{"formula": "AuSbSn", "sg": "R-3m", "case": "with the lattice vectors of CuSbSn", "xc": "r²SCAN", "electronic DOS in a window of about ±0.2 eV centered on the Fermi energy [states/eV per atom]": 0.242}
{"formula": "NbAg", "sg": "P4/nmm", "xc": "MS-B86bl", "electronic DOS in a window of about ±0.2 eV centered on the Fermi energy [states/eV per atom]": 0.786, "mean carrier speed at the Fermi energy [10⁵ m/s]": 3.932}